Q: What does LAK ΔSCF on r²SCAN geometries give for an In atom (neighbours O at 2.07, 2.10, 2.10, 2.16 and 2.44 Å; nearest metal In at 3.13 Å; 3.77 Å from the defect) at interstitial H (charge +1; as a hydroxyl; nearest metals Ga at 2.6 Å, Zn at 2.7 Å, In at 2.7 Å, In at 3.0 Å and In at 3.0 Å) in a-InGaZnO₄ (cooling rate 270 K/ps) (remark: not checked against measurements; a learned potential made the glass; includes a lasting rearrangement of the glass; without the cell's charged background, about 0.2 eV higher per unit of positive charge)?
A: The XPS chemical shift ΔE_b of the In 3d level relative to its mean in the defect-free film is 0.20 eV.